First-principles data

[r2SCAN+rVV10] initially bare monoclinic ZrO2(-111), after replacing 3.0 O per nm² by S, 1.33 nm² cell (remark: from a provisional projection): average S–Zr ICOHP of added S bonded to 3 Zr = -3.51 eV, mean S-Zr bond order (ICOBI) for added S bonded to 3 Zr = 0.65